DFT results

Task: estimate the HSE06 result for CdMg₂Se₃ [Cc, #9].
Answer: ΔE_f -1.20 eV per atom

Q: What does PET-MAD-S 1.6 (machine-learned potential) give for AlCl₆Fr₂Na [Fm3̄m, #225]?
A: The ΔE_f is -2.11 eV per atom.

Task: estimate the HSE06 result for CaMg₂S₃ [Immm, #71].
Answer: ΔE_f -1.80 eV per atom

Q: What does r2SCAN give for Ti6CoCu5 [C2/m] (remark: doubtful)?
A: The ΔE_f is -0.11 eV per atom.

Q: What does r2SCAN give for AgAlGaPd₆ [Fmm2, #42]?
A: The ΔE_f is -0.48 eV per atom.

Q: What does r²SCAN+SOC give for Hf₂ScZn₉ [C2/m, #12] (remark: doubtful: it includes the strain energy of another functional's geometry)?
A: The ΔE_f is -0.27 eV per atom.

Task: estimate the PET-OMAD-S (machine-learned potential) result for NbPTa₂ [Cmcm, #63].
Answer: ΔE_f -0.65 eV per atom

Task: estimate the HSE06 result for SrCu3 [R-3m] (remark: doubtful: it includes the strain energy of another functional's geometry).
Answer: ΔE_f -0.05 eV per atom

Task: estimate the r²SCAN+D3(BJ) result for Ti2NbGe2 [P4/mbm].
Answer: ΔE_f -0.72 eV per atom

Q: What does HSE06 give for Co₂Ga₃La₃ [C2/m, #12] (remark: doubtful: it includes the strain energy of another functional's geometry)?
A: The ΔE_f is -0.37 eV per atom.

Task: estimate the r2SCAN result for MoTi₂ [I4/mmm, #139].
Answer: ΔE_f -0.05 eV per atom

Q: What does MACE-MPA-0 (machine-learned potential) give for Au₃Co₄CuNi₂Pt₆ [P1, #1]?
A: The ΔE_f is 0.00 eV per atom.

Task: estimate the PBEsol result for AlMg₄Sn [P4/mmm, #123].
Answer: ΔE_f -0.02 eV per atom

Q: What does MS-B86bl give for B₃C₅CeU₃ [Pmm2, #25] (remark: doubtful: it includes the strain energy of another functional's geometry)?
A: The ΔE_f is -0.30 eV per atom.

Q: What does r2SCAN give for Y3Ru2Au [P4/mmm]?
A: The ΔE_f is -0.58 eV per atom.

Task: estimate the optPBE-vdW result for Pb4SSe2Te [P4/mmm] (remark: doubtful: it includes the strain energy of another functional's geometry).
Answer: ΔE_f -0.55 eV per atom